hydroxylated anatase TiO2(001), with 4.7 terminal OH per nm², C atom (bonded to 3 H and C) of intact adsorbed EtCOOH, coverage 0.78 per nm²
functional: PBEsol ΔSCF on r2SCAN+rVV10 geometries
remark: the real surface's full reconstruction is left out
C 1s core ionization energy (relative to the vacuum level of the surface with no adsorbate, calibrated using one experimental peak): 290.28 eV

silanol-terminated SiO₂ (α-cristobalite, (101) face) with 4.9 single ≡Si–OH sites per nm², C atom (in C6H18N3V; bonded to 3 H and N; one of 6 alike) of the adsorbed product of the step O-H* + V(NMe2)4 → O-V(NMe2)3* + HNMe2, surface coverage 0.61 nm⁻²
functional: PBEsol ΔSCF on r2SCAN+rVV10 geometries
remark: its lab check passed, but had no case like this; the product may have lower forms
C 1s core ionization energy (relative to the vacuum level of the surface with no adsorbate, calibrated using one experimental peak): 290.90 eV

bare monoclinic HfO2(-111), C atom (in C3H7O; bonded to H, O and 2 C) of the adsorbed product of the step Ti(OiPr)4 → Ti(OiPr)3* + OiPr*, coverage 0.76 per nm²
functional: PBEsol ΔSCF on r2SCAN+rVV10 geometries
remark: its lab check passed, but had no case like this; the product may have lower forms
C 1s core ionization energy (relative to the vacuum level of the surface with no adsorbate, calibrated using one experimental peak): 291.25 eV

bare α-Al2O3(1-102), C atom (bonded to 2 C and N) of intact adsorbed aniline, coverage 0.82 per nm²
functional: r2SCAN ΔSCF on r2SCAN+rVV10 geometries
C 1s core ionization energy (relative to the vacuum level of the surface with no adsorbate, calibrated using one experimental peak): 291.54 eV